First-principles data

Within HSE06 with spin–orbit coupling, Bi4Te5Se in C2/m is found to have a thermoelectric power of the undoped crystal at 300 K of -22 μV/K, a thermoelectric power of the undoped crystal at 600 K of -31 μV/K and a thermoelectric power of the undoped crystal at 900 K of -44 μV/K.

Within HSE06 with spin–orbit coupling, monoclinic BeP2 (beryllium diphosphide) in P21/c is found to have a thermoelectric power of the undoped crystal at 900 K of 0 μV/K.